Calculated properties

* Cd2MnZnS4 in Cm: PBE harmonic average of the effective mass of holes over crystal directions 0.362 m_0, largest on-site spin moment 4.283 μ_B
* GeSi2 in P3m1, +2% uniaxial strain along [0001]: PBEsol harmonic average of the effective mass of holes over crystal directions 0.166 m_0, elastic strain energy 4.228 meV atom⁻¹, uniaxial stress (tension positive) 3.290 GPa
* Bi2Sb2S3Te3 in Cm, (010) biaxial strain, ε_∥ = +2%, ε_⊥ = 0: PBE+D3(BJ) harmonic average of the effective mass of holes over crystal directions 0.275 m_0, elastic strain energy 4.997 meV atom⁻¹, mean in-plane normal stress in the tension-positive convention 1.315 GPa
* Mg6CdZnO8 in P4/mmm, uniaxial strain ∥ [001]: +2%, transverse dimensions constant: PBEsol (remark: doubtful) harmonic average of the effective mass of holes over crystal directions 0.632 m_0
* ordered CdSe0.5Te0.5 in Pmn21: PBEsol harmonic average of the effective mass of holes over crystal directions 0.120 m_0
* CdZnC4N4S4 in I-4: PBEsol harmonic average of the effective mass of holes over crystal directions 4.000 m_0
* MgCdZn2O4 in P1: mBJ harmonic average of the effective mass of holes over crystal directions 1.308 m_0
* Sc2GaAlO6 in Cm, with the lattice vectors of In2GaAlO6: vdW-DF-cx (remark: doubtful) harmonic average of the effective mass of holes over crystal directions 2.207 m_0
* BiAsN2F2 in C2/c, +1.5% shear strain between [001] and [010]: PBE+D3(BJ) (remark: doubtful: the k-points may have missed a band edge, or a crossing of bands) harmonic average of the effective mass of holes over crystal directions 0.703 m_0
* Cu3In2AlO6 in C2/m, uniaxial strain ∥ [100]: +2%, transverse dimensions constant: PBEsol (remark: doubtful) harmonic average of the effective mass of holes over crystal directions 3.159 m_0
* MgSc2O4 in I4/mmm, on the lattice of MgY2O4: PBEsol harmonic average of the effective mass of holes over crystal directions 1.188 m_0
* Zn2GeSiN4 in P21, +6.75% shear, axes [001] and [010]: r2SCAN harmonic average of the effective mass of holes over crystal directions 0.721 m_0, elastic strain energy 16.39 meV atom⁻¹, τ 7.163 GPa